[ωB97M-V//ωB97X-D3(BJ)] process NFBr(g) + e⁻ → NF(g) + Br⁺(g) + 2e⁻ (remark: not checked against measurements): thermodynamic energy threshold E_thr at 0 K = 13.12 eV
[ωB97M-V//ωB97X-D3(BJ)] the gas-phase dissociative ionization e⁻ + IrH → Ir + H⁺ + 2 e⁻ (remark: not checked against measurements; includes a large, rough spin-orbit shift): thermodynamic energy threshold E_thr at 0 K = 16.48 eV
[B2GP-PLYP-D3(BJ)//ωB97X-D3(BJ)] gas-phase dissociative ionization e⁻ + Zn(OH)(acac) → Zn(acac) + OH⁺ + 2 e⁻, acac: acetylacetonato (remark: not checked against measurements): thermodynamic energy threshold E_thr at 0 K = 17.12 eV
[r2SCAN-D4//ωB97X-D3(BJ)] the gas-phase dissociative electron attachment e⁻ + HfCp2H → HfCp2 + H⁻ (remark: not checked against measurements; a ground state's spin is unsure): thermodynamic energy threshold E_thr at 0 K = 2.59 eV
[CCSD(T)//ωB97X-D3(BJ)] gas-phase dissociative ionization e⁻ + GaH2Et → GaHEt⁺ + H + 2 e⁻ (remark: not checked against measurements): thermodynamic energy threshold E_thr at 0 K = 9.78 eV
[r2SCAN-D4//ωB97X-D3(BJ)] CH₂F + F⁻ channel of DEA to gaseous CH₂F₂ (remark: not checked against measurements): thermodynamic energy threshold E_thr at 0 K = 1.65 eV
[PBE0-D3(BJ)//ωB97X-D3(BJ)] gas-phase dissociative ionization e⁻ + SiH2(NHMe2) → SiH2 + HNMe2⁺ + 2 e⁻ (remark: not checked against measurements): thermodynamic energy threshold E_thr at 0 K = 9.55 eV
[ωB97M-V//ωB97X-D3(BJ)] gas-phase electron–TiHF₂ collision process yielding the TiHF⁺ fragment ion, a neutral F atom and 2 free electrons (remark: not checked against measurements): thermodynamic energy threshold E_thr at 0 K = 13.94 eV
[CCSD(T)//ωB97X-D3(BJ)] IrCl(NH₂) + Cl⁻ channel of DEA to gaseous IrCl₂(NH₂) (remark: not checked against measurements; includes a large, rough spin-orbit shift; a ground state's spin is unsure; spin-contaminated): thermodynamic energy threshold E_thr at 0 K = -0.39 eV
[ωB97M-V//ωB97X-D3(BJ)] gas-phase ion-pair dissociation e⁻ + BF₂(OH₂) → BF(OH₂)⁺ + F⁻ + e⁻ (remark: not checked against measurements): thermodynamic energy threshold E_thr at 0 K = 9.64 eV
[r2SCAN-D4//ωB97X-D3(BJ)] the gas-phase dissociative ionization e⁻ + C6F14 → CF3CF2CFCF2CF2CF3 + F⁺ + 2 e⁻, parent molecule: perfluorohexane: thermodynamic energy threshold E_thr at 0 K = 22.18 eV
[r2SCAN-D4//ωB97X-D3(BJ)] gas-phase dissociative electron attachment e⁻ + TiH(NHMe)3 → Ti(NHMe)3⁻ + H (remark: not checked against measurements; a ground state's spin is unsure): thermodynamic energy threshold E_thr at 0 K = 2.95 eV
[ωB97M-V//ωB97X-D3(BJ)] gas-phase dissociative ionization e⁻ + tBuOH → (CH3)2COH + CH3⁺ + 2 e⁻, parent molecule: tert-butanol: thermodynamic energy threshold E_thr at 0 K = 13.35 eV
[B2GP-PLYP-D3(BJ)//ωB97X-D3(BJ)] NH₂CH + H⁻ channel of DEA to gaseous CH₂NH₂, parent molecule: aminomethyl radical (remark: not checked against measurements): thermodynamic energy threshold E_thr at 0 K = 2.63 eV
[r2SCAN-D4//ωB97X-D3(BJ)] process SnF(OH)₂(g) + e⁻ → Sn(OH)₂(g) + F⁺(g) + 2e⁻ (remark: not checked against measurements): thermodynamic energy threshold E_thr at 0 K = 20.60 eV
[PBE0-D3(BJ)//ωB97X-D3(BJ)] gas-phase dissociative ionization e⁻ + SiH3(NHtBu) → SiH3 + NHtBu⁺ (rearranged) + 2 e⁻ (remark: not checked against measurements): thermodynamic energy threshold E_thr at 0 K = 8.85 eV
[B2GP-PLYP-D3(BJ)//ωB97X-D3(BJ)] RuI₂(CO)₂⁻ + CO⁺ ion-pair channel of gas-phase RuI₂(CO)₃ under electron impact (remark: not checked against measurements): thermodynamic energy threshold E_thr at 0 K = 12.23 eV
[B2GP-PLYP-D3(BJ)//ωB97X-D3(BJ)] gas-phase dissociative ionization e⁻ + MoO2Cl2(OMe2) → MoOCl2(OMe2) + O⁺ + 2 e⁻ (remark: not checked against measurements): thermodynamic energy threshold E_thr at 0 K = 19.69 eV
[B2GP-PLYP-D3(BJ)//ωB97X-D3(BJ)] the gas-phase dissociative ionization e⁻ + GeMeF3 → GeF3 + CH3⁺ + 2 e⁻ (remark: not checked against measurements): thermodynamic energy threshold E_thr at 0 K = 13.43 eV
[r2SCAN-D4//ωB97X-D3(BJ)] process ReS₂(g) + e⁻ → ReS(g) + S⁺(g) + 2e⁻ (remark: not checked against measurements; a ground state's spin is unsure): thermodynamic energy threshold E_thr at 0 K = 15.66 eV
[r2SCAN-D4//ωB97X-D3(BJ)] the gas-phase dissociative ionization e⁻ + ZrCpMe2 → ZrMe2 + Cp⁺ + 2 e⁻ (remark: not checked against measurements; a ground state's spin is unsure): thermodynamic energy threshold E_thr at 0 K = 12.49 eV
[r2SCAN-D4//ωB97X-D3(BJ)] gas-phase OH⁺ formation via e⁻ + Re(OH)₄ → Re(OH)₃ + OH⁺ + 2e⁻ (remark: not checked against measurements): thermodynamic energy threshold E_thr at 0 K = 16.43 eV
[CCSD(T)//ωB97X-D3(BJ)] the gas-phase ion-pair formation e⁻ + PH2(OiPr) → PH2⁻ + OiPr⁺ (rearranged) + e⁻ (remark: not checked against measurements): thermodynamic energy threshold E_thr at 0 K = 7.88 eV
[PBE0-D3(BJ)//ωB97X-D3(BJ)] gas-phase ion-pair formation e⁻ + Sc(OMe) → Sc⁺ + OCH3⁻ + e⁻ (remark: not checked against measurements): thermodynamic energy threshold E_thr at 0 K = 9.34 eV